AlAsGa2P2 (Cm, No. 8), under uniaxial strain of +0.8% in the [100] direction
functional: DFT (PBEsol)
calculated min. direct gap: 1.272 eV